compound	system	theory	remark	valence band maximum of the slab's upper half relative to vacuum [eV]	LUMO energy of the top half of the slab with respect to the vacuum level [eV]
rutile SnO2(110) with 9.3 H/nm² adsorbed on the clean surface	periodic surface cell, 1.29 nm² in area	r2SCAN+rVV10	a rebuilt layer, which a real surface needn't reach; sensitive to the slab's thickness	-4.34	-2.88